compound & space group & case & theory & remark & formation energy [eV per atom] \\
\hline
Pb$_4$S$_3$Te & C2/m & - & DFT (PBEsol) & - & -0.48 \\
AgLi$_3$H$_4$Se$_4$ & P2 & - & PET-OMAD-S (machine-learned potential) & doubtful: it relaxed to a cell whose proportions differ from the given one's by over 8% & -0.48 \\
AuNiIn2 & P3m1 & - & PET-OMat-S (machine-learned potential) & - & 0.08 \\
hexagonal ZrO & P-62m & - & HSE06 hybrid DFT & doubtful: it includes the strain energy of another functional's geometry & -2.83 \\
NbZrBa$_2$O$_6$ & P4/mmm & - & r2SCAN meta-GGA & - & -3.39 \\
AsOF & P2$_1$ & P21 starting geometry & SevenNet-0+D3(BJ) (machine-learned potential) & - & -1.62 \\
Mo$_4$S$_3$SeTe$_4$ & P3m1 & - & r2SCAN+rVV10 & - & -0.57 \\
PdK$_2$F$_3$Br & Amm2 & - & r2SCAN meta-GGA & - & -2.13 \\